TiAu$_{5}$ [P$\bar{6}$2m, no. 189] | r²SCAN | theoretical density 16.67 g/cm3 | average distance from each atom to its closest neighbor 2.815 Å | lattice parameter a 4.952 Å | c-axis lattice parameter 4.844 Å | avg. NN distance at the Ti site (12 neighbors) 2.881 Å
BeCd$_{2}$STe$_{2}$ [P6$_{3}$mc, no. 186] | PBEsol | single-crystal elastic constant C33 111.4 GPa | single-crystal elastic constant C44 13.35 GPa | Voigt-Reuss-Hill Poisson ratio ν$_{VRH}$ 0.341 | longitudinal sound speed in the polycrystalline material 3.733 km/s | polycrystalline transverse sound velocity 1.833 km/s | Debye temperature from elastic constants 204.7 K
Ti$_{6}$O [P$\bar{3}$1m, no. 162] | HSE06 | formation enthalpy -0.86 eV atom⁻¹
GaBNAs [P$\bar{6}$m2, no. 187], at 1 GPa | LDA (remark: doubtful: the gap is so narrow that the bands may be crossed or inverted) | calculated band gap 0.11 eV
Zr$_{4}$PdAg$_{3}$ [P4/mmm, no. 123] | HSE12s | density of states within about 0.2 eV of the Fermi energy 0.928 states/eV per atom
CdPbAs$_{2}$ [I$\bar{4}$2d, no. 122], on the lattice of CdSnAs2 | HSE06 | calculated band gap 0.00 eV
MgCdSi$_{2}$P$_{4}$ [I$\bar{4}$, no. 82] | PET-MAD-S 1.6 (machine-learned potential) (remark: without LO-TO splitting) | maximum zone-center phonon frequency (no LO-TO splitting) 469 1/cm
Ba$_{3}$P$_{2}$O$_{2}$Se$_{6}$ [P$\bar{3}$m1, no. 164] | r2SCAN+rVV10 | volume 27.4 Å3/atom